originally adsorbate-free Si(100) with buckled dimer rows in p(2×2) order, with 1.7 S nm⁻² added by adsorption, reaction S(g) → S(surface), 1.18 nm² slab cell / r²SCAN+rVV10 (remark: this method missed its lab check on metals) / mean reaction energy (from zero up to this coverage) -4.97 eV
monoclinic zirconia, Nᵢ, N↑ − N↓ equivalent to 1 μB at q = -2 and 0 μB at q = -3 / DFT (r2SCAN) (remark: one charge is never the lowest (negative U); the carrier changes its orbital on the way; the host also self-traps holes; from an extrapolated curve; such barriers missed their lab check, and real ones can be far lower) / classical capture barrier from the configuration-coordinate curves (hole capture at charge -3) 0.08 eV
pristine Ru(0001), band of the skeletal bend at N bonded to two C, Ru and Ta (mixed with the Ta-N stretch of N bonded to two C, Ru and Ta; rock of CH3 bonded to N; the higher in wavenumber of 2 such; 2 modes per cell) at the reacting site after the step Ta(NMe2)5 → Ta(NMe2)4* + NMe2*, 1.0 nm² per periodic cell / rev-vdW-DF2 (remark: such values missed their lab check in r2SCAN+rVV10; the product may have lower forms) / harmonic wavenumber (intensity-weighted mean) 536 cm-1
alpha-cristobalite SiO₂ (101) surface carrying 4.9 × 10¹⁴ single silanols/cm², band of the rock of CH3 bonded to N (mixed with the bend of NH bonded to C and Hf; the lower in wavenumber of 2 such; one mode per cell) at the reacting site after the step O-HfCl3* + MeNH2 → O-HfCl2(NHMe)* + HCl (earlier: HfCl4 binds at O-H and loses Cl as HCl), 1.6 nm² per periodic cell / r²SCAN+rVV10 (remark: such values missed their lab check in r2SCAN+rVV10; the product may have lower forms) / harmonic wavenumber 1063 cm-1 / harmonic wavenumber with D in place of H 780 cm-1